{"compound": "clean NiSi(010) (Pnma setting, b the shortest axis)", "system": "surface Ni atom (bonded to 5 Si, and to I of the adsorbate; level with the adsorbate-free surface's top heavy atom) beside reacted SiH2I2 (split into SiH2 (on Ni and Si), I (on Ni) and I (on Si)), coverage 0.89 per nm²", "method": "RPBE ΔSCF on r2SCAN+rVV10 geometries", "remark": "its lab check passed, but had no case like this; the thin slab distorts; the surface is metastable, as it has a lower form; its calibration, in a metal, may not carry over; other products may be lower", "Ni 2p3/2 binding energy (referenced to the Fermi level, calibrated to one measured line) [eV]": 852.66}
{"compound": "4H-SiC", "space_group": "P6_3mc, hexagonal", "system": "Ga on the C site (Ga_C), 4H polytype, hexagonal (h) C site, charge -1, no free-carrier scattering, 1e20 defects/cm³", "method": "r2SCAN + T-matrix and Boltzmann transport", "remark": "this method missed its lab check on dopants that give free carriers", "average defect scattering rate of 2 THz phonons from mass contrast alone [ns⁻¹]": 0.34, "average defect scattering rate of 3 THz phonons from mass contrast alone [ns⁻¹]": 2.1, "average defect scattering rate of 4 THz phonons from mass contrast alone [ns⁻¹]": 9.7, "average defect scattering rate of 6 THz phonons from mass contrast alone [ns⁻¹]": 150, "average defect scattering rate of 8 THz phonons from mass contrast alone [ns⁻¹]": 120, "average defect scattering rate of 12 THz phonons from mass contrast alone [ns⁻¹]": 60}
{"compound": "amorphous-phase HfF4", "system": "reaction Hf* + 4 F* + 3 SiBr4(g) → Hf vacancy + HfFBr3(g) + 3 SiFBr3(g) at a top Hf atom (originally bonded to 6 F), 1.39 nm² cell", "method": "HSE06-D3(BJ)//r2SCAN+rVV10", "remark": "r2SCAN+rVV10 missed its lab check on which materials etch; one site of one small amorphous model", "energy change of the overall reaction per etched atom [eV]": 1.83}
{"compound": "Si dangling bond (backed by one Ge, one O and one Si) near the interface of HfO2/SiO2 on Si0.5Ge0.5(001) strained to Si", "system": "0.4 Å into the Si0.5Ge0.5 from interface 4, the lower (001) face of Si0.5Ge0.5 against SiO2, total charge 0, reaction: Si-H → bare Si + H in a nearby bond", "method": "r2SCAN + transition-state theory with a kT/h prefactor", "remark": "one path at one site in one model; the bonds that change differ from those named; the same calculation in HSE06 missed its lab check", "log10 of the ZPE-corrected forward rate constant in s⁻¹ at 125 °C": -21.1, "log10 of the ZPE-corrected forward rate constant in s⁻¹ at 400 °C": -7.0, "decadic logarithm of the ZPVE-corrected rate constant of the reverse reaction in s⁻¹ at 125 °C": 0.6, "decadic logarithm of the ZPVE-corrected rate constant of the reverse reaction in s⁻¹ at 400 °C": 5.9}
{"compound": "an isolated pair of neutral He and Ga atoms", "system": "lowest electronic state found, head-on collision, by centre-of-mass energy", "method": "scalar-relativistic r2SCAN", "remark": "not checked against measurements", "minimum internuclear distance at a collision energy of 1 eV [Å]": 1.710, "minimum internuclear distance at a collision energy of 3 eV [Å]": 1.373, "minimum internuclear distance at a collision energy of 10 eV [Å]": 1.059, "minimum internuclear distance at a collision energy of 30 eV [Å]": 0.815, "minimum internuclear distance at a collision energy of 100 eV [Å]": 0.568, "minimum internuclear distance at a collision energy of 300 eV [Å]": 0.3748}
{"compound": "ZnInGaO4", "space_group": "R3m", "system": "Li on Ga's site, ordered model, charge -2, no free-carrier scattering, 1e20 defects/cm³", "method": "PBEsol (partly with r2SCAN force constants) + T-matrix and Boltzmann transport", "remark": "the same calculation in r2SCAN missed its lab check on dopants that give free carriers; the defect's scattering is probably a little low; the real, disordered material conducts heat much less well", "κ_lat perpendicular to c at room temperature [W/mK]": 21.9, "c-axis lattice thermal conductivity κL at room temperature [W/mK]": 16.0}
{"compound": "dissociative electron attachment to gas-phase GeFBr3 yielding F⁻ and GeBr3", "method": "PBE0-D3(BJ)//ωB97X-D3(BJ)", "remark": "not checked against measurements", "thermochemical onset at 0 K [eV]": 1.53}
{"compound": "aqueous complex formation ([Co(H2O)6]^2+ + CH3O3S^- = [Co(CH3O3S)(H2O)5]^+ + H2O)", "system": "ligand, in any protonation state: methanesulfonate", "method": "ωB97M-V/SMD//B3LYP-D4 with no outer waters", "remark": "this method missed its lab check; the method's mean absolute error on like measurements is 8.1 log units", "base-10 logarithm of the binding constant K at 25 °C": 2.4, "standard reaction Gibbs energy at 25 °C [kJ mol⁻¹]": -13.9}
{"compound": "amorphous Ta2O5 surface bearing 4.7 OH groups per nm²", "system": "reaction O-H* + Zr(NMe2)4 → O-Zr(NMe2)3* + HNMe2 (first ligand exchange), 1.27 nm² cell", "method": "ωB97M-V//r2SCAN+rVV10", "remark": "r2SCAN+rVV10 missed its lab check on barriers; a barrierless path may exist; a lower path may exist; one patch of a glass that a learned potential made; other bonds change too", "overall energy barrier including desorption (largest rise from any state to a later one) [eV]": 0.47}
{"compound": "native oxide of tungsten, modeled as amorphous WO3 with 4.1 OH per nm²", "system": "reaction Mo(C6H6)2 → Mo(C6H6)* + C6H6, 1.46 nm² cell", "method": "HSE06-D3(BJ)//r2SCAN+rVV10", "remark": "not checked against measurements; a structure isn't fully relaxed; its electronic state is in doubt; may be too low, as electrons probably enter the slab's coarsely sampled conduction band; one patch of a glass that a learned potential made", "reaction energy from the separated reactants to the separated products [eV]": -0.73}
{"compound": "bcc W(100) with one adsorbed Cl atom per cell", "system": "161 Å² surface cell", "method": "r2SCAN", "remark": "the bare face reconstructs in this cell", "mean W-Cl bond length between added atoms and substrate [Å]": 2.49}
{"compound": "the reaction CH3C(CH)CH2* → CH3CCH* + CH2* on Cu(111)", "method": "non-spin-polarized r2SCAN+rVV10//rev-vdW-DF2 in VASP", "remark": "the same calculation in rev-vdW-DF2 missed its lab check; these minima needn't be the lowest", "forward barrier height from the neighbouring reactant-side minimum to the transition state [eV]": 1.522, "reverse activation barrier from the local minimum immediately after the transition state [eV]": 0.242}
{"compound": "polar orthorhombic ZrO2 containing Si on 12.5% of the cation sites in a planar arrangement, adjacent cation planes normal to the a axis being filled in turn", "system": "stress-free, Zr28Si4O64 cell", "method": "PBEsol", "remark": "not checked against measurements", "average ion-clamped dielectric constant ε∞": 5.35}
{"compound": "wurtzite Al0.67Sc0.33N(0001) film sandwiched between two Al(111) electrodes under short-circuit boundary conditions", "system": "8 cation planes thick, ordered alloy with zigzag chains of the rarer cation, fcc Al strained to fit the film, abrupt single-domain model, with 1/3 N removed and 1/3 O added for each outermost cation at its top interface, polarized toward the top interface", "method": "TASK on r2SCAN+rVV10 geometries", "remark": "not checked against measurements; an electrode reconstructed; an electrode reconstructed in the reference capacitor", "electron barrier shift ΔΦe at the upper interface (nonstoichiometric minus stoichiometric) [eV]": -0.77}
{"compound": "gaseous GeCl2(C2H4)⁻", "system": "doublet, anion of: dichloro(ethylene)germanium", "method": "ωB97X-D3(BJ)", "zero-point energy [eV]": 1.441}
{"compound": "Ru", "space_group": "P6_3/mmc, hexagonal", "system": "Be on Ru's site at the top of the slip by 1/3[-12-10] on (10-10)", "method": "RPBE on r2SCAN geometries", "remark": "not checked against measurements", "segregation energy at the site closest to the fault plane (negative = bound) [eV]": -0.165, "minimum segregation energy among sites near the fault, negative if attractive [eV]": -0.541}